Computed values

BaGa2GeS6 (P1) by r2SCAN with independent particles and HSE06's gap, where absorption reaches 1 per μm → photon energy at which absorption reaches 1 per μm 3.69 eV
α-SrSiO3 (C2/c), gap: HSE06, wavelength: 589, thickness: 500 by r2SCAN with independent particles and HSE06's gap, where absorption reaches 1 per μm (remark: by direct transitions alone, 0.69 eV above the indirect gap) → photon energy at which absorption reaches 1 per μm 7.14 eV